DFT results

Calculations on ZrRuZnIn intermetallic (F-43m, no. 216) with SevenNet-l3i5 (machine-learned potential) yield an enthalpy of formation of -0.24 eV per atom.

With SOGGA, we obtain for cadmium zinc oxide (Cd₃Zn₅O₈) (P3m1, no. 156) an enthalpy of formation of -1.21 eV per atom.